Q: What does r²SCAN+U give for Ba4MnSn3O12 [Im-3m, No. 229]?
A: The average manganese spin moment with its induced spin polarisation included is 3 μB.

Task: estimate the DFT (r2SCAN) result for Ba3Mn2WO9 [P-3m1].
Answer: average manganese spin moment with its induced spin polarisation included 3.99 μB

Q: What does r²SCAN+U give for CaMn(SO4)2 [P-3m1, No. 164]?
A: The average manganese spin moment with its induced spin polarisation included is 5 μB.

Q: What does DFT (r2SCAN) give for CaPdScO4 [C2/c, No. 15] (remark: With all its spins parallel, the crystal lies 111 meV per spin above this order in r2SCAN, which is far more than in the model. So its spins don't follow the model, and none of these values can be relied on)?
A: The average palladium spin moment with its induced spin polarisation included is 0.75 μB.

Task: estimate the DFT (r2SCAN) result for V4Mn3Rh [P4/mmm, No. 123] (remark: may be wrong, to judge by measurements).
Answer: average vanadium spin moment with its induced spin polarisation included 2.15 μB

Task: estimate the DFT (r2SCAN) result for MnV2Se4 [C2/m, No. 12].
Answer: average manganese spin moment with its induced spin polarisation included 4.8 μB and average vanadium spin moment with its induced spin polarisation included 2.1 μB

Q: What does r²SCAN+U give for potassium iron(III) diphosphate (KFeP2O7) [P21/c, No. 14]?
A: The average iron spin moment with its induced spin polarisation included is 5 μB.

Task: estimate the r²SCAN+U result for LiCo2P3O10 [P21/m, No. 11].
Answer: average cobalt spin moment with its induced spin polarisation included 3 μB

Q: What does r²SCAN+U give for Na2InMoF8 [Cmmm, No. 65]?
A: The average molybdenum spin moment with its induced spin polarisation included is 3 μB.

Q: What does r²SCAN+rVV10 give for K2CrP2S7 [C2/m, No. 12]?
A: The average chromium spin moment with its induced spin polarisation included is 3 μB.

Task: estimate the DFT (r2SCAN) result for Sr2CoFeO6 [I4/mmm, No. 139].
Answer: average cobalt spin moment with its induced spin polarisation included 3.24 μB and average iron spin moment with its induced spin polarisation included 3.73 μB

Q: What does r²SCAN+U give for Na2CoPt2O6 [C2/m, No. 12]?
A: The average cobalt spin moment with its induced spin polarisation included is 3 μB.

Task: estimate the DFT (r2SCAN) result for LaFeIn [C2/m, No. 12].
Answer: average iron spin moment with its induced spin polarisation included 1.96 μB

Q: What does DFT (r2SCAN) give for Cs6Cr2O7 [P21/c]?
A: The average chromium spin moment with its induced spin polarisation included is 1.92 μB.

Q: What does DFT (r2SCAN) give for Co2NiZnC [P4/mmm, No. 123] (remark: With all its spins parallel, the crystal lies 30 meV per spin above this order in r2SCAN, which is far more than in the model. So its spins don't follow the model, and none of these values can be relied on)?
A: The average cobalt spin moment with its induced spin polarisation included is 1.48 μB.

Q: What does r²SCAN+U+rVV10 give for Tl2VBr5Cl [I4mm]?
A: The average vanadium spin moment with its induced spin polarisation included is 1 μB.

Task: estimate the r²SCAN+U result for Ca2CoWO6 [P21/c, No. 14].
Answer: average cobalt spin moment with its induced spin polarisation included 3 μB

Task: estimate the DFT (r2SCAN) result for YCoH4 [Cmcm, No. 63].
Answer: average cobalt spin moment with its induced spin polarisation included 1.52 μB

Q: What does r²SCAN+U give for YVF6 [Fm-3m, No. 225]?
A: The average vanadium spin moment with its induced spin polarisation included is 2 μB.

Q: What does r²SCAN+U give for Co2P3O10 [C2/c, No. 15]?
A: The average cobalt spin moment with its induced spin polarisation included is 3.5 μB.

Q: What does r²SCAN+U+rVV10 give for Rb2VCl5 [Fmm2, No. 42]?
A: The average vanadium spin moment with its induced spin polarisation included is 2 μB.

Task: estimate the DFT (r2SCAN) result for V2Co3Rh3 [Pmmm, No. 47].
Answer: average vanadium spin moment with its induced spin polarisation included 0.85 μB

Task: estimate the DFT (r2SCAN) result for BiMn2PtO8 [Cmmm, No. 65].
Answer: average manganese spin moment with its induced spin polarisation included 3.48 μB

Q: What does r²SCAN+U+rVV10 give for NiCl2·2H2O [C2/m]?
A: The average nickel spin moment with its induced spin polarisation included is 2 μB.

Task: estimate the DFT (r2SCAN) result for FeRu2O6 [P42/mnm, No. 136].
Answer: average iron spin moment with its induced spin polarisation included 2.84 μB

Q: What does r²SCAN+U+rVV10 give for double perovskite Cs2AgCrBr6?
A: The average chromium spin moment with its induced spin polarisation included is 3 μB.

Q: What does DFT (r2SCAN) give for NiRh2Ir [Pmmm]?
A: The average nickel spin moment with its induced spin polarisation included is 1.01 μB.

Q: What does r²SCAN+U give for LiLa2WO6 [P21/c, No. 14]?
A: The average tungsten spin moment with its induced spin polarisation included is 1 μB.

Task: estimate the DFT (r2SCAN) result for Sr2Sc2Bi2S [I4/mmm, No. 139].
Answer: average scandium spin moment with its induced spin polarisation included 0.68 μB

Task: estimate the r²SCAN+rVV10 result for cobalt diperchlorate (Co(ClO4)2) [R-3, No. 148].
Answer: average cobalt spin moment with its induced spin polarisation included 3 μB

Task: estimate the DFT (r2SCAN) result for dicesium chromium tetrachloride (Cs2CrCl4) [I4/mmm, No. 139].
Answer: average chromium spin moment with its induced spin polarisation included 4 μB

Q: What does DFT (r2SCAN) give for BaSrBiFeO6 [F-43m, No. 216]?
A: The average iron spin moment with its induced spin polarisation included is 4.74 μB.